Q: What does r2SCAN+rVV10 give for amorphous As7Ge42Se22Te29 (remark: a learned potential made the glass)?
A: The harmonic heat capacity (100 K) is 0.204 J/(g K), the harmonic heat capacity (150 K) is 0.238 J/(g K), the harmonic heat capacity (200 K) is 0.253 J/(g K), the harmonic heat capacity (250 K) is 0.261 J/(g K), the harmonic heat capacity (300 K) is 0.266 J/(g K) and the harmonic heat capacity (400 K) is 0.270 J/(g K).

Task: estimate the r2SCAN+rVV10 result for amorphous Si95B5 oxynitride with 80% N (remark: a learned potential made the glass).
Answer: harmonic heat capacity (500 K) 0.966 J/(g K) and harmonic heat capacity (600 K) 1.04 J/(g K)

Q: What does r2SCAN+rVV10 give for amorphous Al2O3-doped TiO2 (24.2 mol% Al2O3) (remark: a learned potential made the glass)?
A: The harmonic heat capacity (100 K) is 0.228 J/(g K), the harmonic heat capacity (150 K) is 0.388 J/(g K), the harmonic heat capacity (200 K) is 0.523 J/(g K), the harmonic heat capacity (250 K) is 0.628 J/(g K), the harmonic heat capacity (300 K) is 0.708 J/(g K) and the harmonic heat capacity (400 K) is 0.814 J/(g K).

Q: What does r2SCAN+rVV10 give for amorphous Ge22Se66S7Te5 (remark: a learned potential made the glass)?
A: The harmonic heat capacity (500 K) is 0.318 J/(g K) and the harmonic heat capacity (600 K) is 0.320 J/(g K).

Q: What does r2SCAN+rVV10 give for amorphous Hf0.85Zr0.15O2 (remark: a learned potential made the glass)?
A: The harmonic heat capacity (100 K) is 0.119 J/(g K), the harmonic heat capacity (150 K) is 0.179 J/(g K), the harmonic heat capacity (200 K) is 0.226 J/(g K), the harmonic heat capacity (250 K) is 0.262 J/(g K), the harmonic heat capacity (300 K) is 0.287 J/(g K) and the harmonic heat capacity (400 K) is 0.320 J/(g K).

Q: What does r2SCAN+rVV10 give for amorphous Ta2O5-TiO2 (43.9 mol% Ta2O5, balance TiO2) (remark: a learned potential made the glass)?
A: The harmonic heat capacity (100 K) is 0.148 J/(g K), the harmonic heat capacity (150 K) is 0.223 J/(g K), the harmonic heat capacity (200 K) is 0.283 J/(g K), the harmonic heat capacity (250 K) is 0.329 J/(g K), the harmonic heat capacity (300 K) is 0.363 J/(g K) and the harmonic heat capacity (400 K) is 0.408 J/(g K).

Task: estimate the DFT (r2SCAN) result for B5Co60P20Zr15 glass (remark: a learned potential made the glass).
Answer: harmonic heat capacity (100 K) 0.218 J/(g K), harmonic heat capacity (150 K) 0.301 J/(g K), harmonic heat capacity (200 K) 0.349 J/(g K), harmonic heat capacity (250 K) 0.378 J/(g K), harmonic heat capacity (300 K) 0.397 J/(g K) and harmonic heat capacity (400 K) 0.417 J/(g K)

Task: estimate the r2SCAN+rVV10 result for amorphous Zr0.77Al0.23O1.885 (remark: a learned potential made the glass).
Answer: harmonic heat capacity (100 K) 0.179 J/(g K), harmonic heat capacity (150 K) 0.291 J/(g K), harmonic heat capacity (200 K) 0.380 J/(g K), harmonic heat capacity (250 K) 0.447 J/(g K), harmonic heat capacity (300 K) 0.496 J/(g K) and harmonic heat capacity (400 K) 0.559 J/(g K)